Calculated properties

r2SCAN gives Sn₆V₆Sc [P6/mmm] a cell volume per atom of 18 Å3/atom.
r2SCAN predicts that MnVNb [Imma] has a stiffness matrix element C11 of 289 GPa, a stiffness matrix element C12 of 89.9 GPa, a stiffness matrix element C13 of 135 GPa, a stiffness matrix element C22 of 306 GPa, a stiffness matrix element C23 of 80.9 GPa and a stiffness matrix element C33 of 262 GPa.
r2SCAN predicts that In₅Y₄Ca [P4/mmm] has a width of the hyperbolic frequency range of 0.00 eV and an average interband contribution to Im(ε) in the 800–2500 nm range of 33.
r2SCAN+U shifted to the HSE06 gap gives FeCuGdBaO₅ [P4mm] a refractive index n (λ → ∞) of 2.21, a clamped-ion dielectric permittivity ε(∞) of 4.89, an optical constant n at 589 nm of 2.34, a Δn (long-wavelength limit) of 0.235, a birefringence Δn at 589 nm of 0.350 and a reciprocal dispersive power of 9.8.
r2SCAN with spin–orbit coupling gives Zn8O2(BO3)3(OH)3 [R32] a r2SCAN+SOC band gap of 3.03 eV.
r2SCAN predicts that K2Li2TiS4 [P42/mcm] has an energy above hull (E_hull) of 0.0 meV per atom, a cohesive energy of 3.95 eV/atom and a density of 2.05 g/cm3.
r2SCAN gives In₂Ag₃Y₄ [C2/m] a shortest Ag–Ag distance of 2.68 Å, a distance between the nearest yttrium and silver atoms of 2.93 Å and a distance between the nearest silver and indium atoms of 3.01 Å.
r2SCAN+U predicts that CrV2O6 [Pc] has a mean Cr spin magnetic moment including the spin polarization it induces of 3 μ_B.